Simulation summary

Q: What does HSE06 give for a sheet of BiSbSe2Te?
A: The ionization potential (IP) is 6.07 eV.